r²SCAN+U gives KCrVF₆ in F-43m an average volume per atom of 14.1 Å3/atom.
r²SCAN+U gives LiFe₂OF₅ in I4₁md an average volume per atom of 10.8 Å3/atom.